crystal	space group	case	functional	defect formation energy at mid-gap [eV]
Al$_2$GaCu$_3$Se$_6$	C2	$\mathrm{Ga_{Al}}$, Wyckoff 2a (0, 0.5, 0), at the chemical potential limit that most favors the defect	r2SCAN with HSE06 band edges	0.00
IrRhHf$_2$As$_2$	Pm	$\mathrm{S_{As}}$, 1b site (0.12, 0.5, 0.88), under growth conditions most favorable to the defect	r2SCAN with HSE06 band edges	1.66
BeZnTe$_2$	Pmn2$_1$	$\mathrm{Li_{Zn}}$, in the growth regime where the defect forms most readily	r2SCAN+rVV10 with HSE06 band edges	-0.31
AlIn$_2$As$_3$	I-4m2	$\mathrm{Va_{Al}}$, in the growth regime where the defect forms most readily	r2SCAN+rVV10 with HSE06 band edges	2.47